First-principles data

| crystal | space group | system | functional | remark | surface energy γ [J/m^2] |
|---|---|---|---|---|---|
| TiSiO₄(001) | P2₁/c, monoclinic | film thickness 9.5 Å | rigid-ion Morse (force field) | - | 1.74 |
| Bi₂Se₂Te(010) | Immm, orthorhombic | film thickness 8.7 Å | r2SCAN+rVV10 | - | 0.35 |
| Mo₅Pt₄(110) | I4/mmm, tetragonal | film thickness 17.7 Å | r²SCAN | - | 2.28 |
| TiPt₂Cu(110) | P4/mmm, tetragonal | film thickness 6.8 Å | PBEsol | - | 1.65 |
| CaHgSn | P63mc | (10-10) surface, 4.2 Å film | PET-OMat-S (machine-learned potential) | - | 0.69 |
| La₂NiGa₆(110) | Fm-3m, cubic | film thickness 6.2 Å | PBEsol | - | 1.22 |
| anticotunnite Mg₂Si(001) | - | film thickness 4.0 Å | PBEsol | - | 0.77 |
| V5MnFe4 | P4/mmm | (110) surface, 4.0 Å film | SevenNet-0 (machine-learned potential) | - | 2.37 |
| Sc₄Ir₂Rh(10-11) | R-3m, rhombohedral | film thickness 7.6 Å | r2SCAN+rVV10 | - | 1.98 |
| SrMg₂SnSi(100) | I4mm, tetragonal | film thickness 4.6 Å | r²SCAN | - | 0.82 |
| Ni₂CuAl₄(010) | Amm2, orthorhombic | film thickness 4.1 Å | r2SCAN+rVV10 | doubtful: it includes the strain energy of another functional's geometry | 2.26 |
| Mg₆InGa₅(010) | C2/m, monoclinic | film thickness 19.3 Å | r²SCAN | - | 0.75 |